First-principles data

Compound & Space group & Method & Lowest optical phonon frequency at Γ (imaginary shown as negative) [1/cm] \\
\hline
SrLa2PbO6 & R-3 & SevenNet-l3i5 (machine-learned potential) & 101.0 \\
Sm2ZnSi & P4/mmm & SevenNet-0 (machine-learned potential) & 53.38 \\